DFT results

FO7RuTa2 [Cmmm], temperature: 300, mass of: O, mass: 1.0 | Boltzmann equation in r2SCAN, with O's mass set to 1 (remark: without scattering by spins) | phonon thermal conductivity along the b axis at T = 300 K from r²SCAN Boltzmann transport calculations with the mass of one atomic species modified: 37.96 W m-1 K-1 | c-axis lattice thermal conductivity at 300 K from the Boltzmann transport equation in r2SCAN with the atomic mass of one element altered: 64.70 W m-1 K-1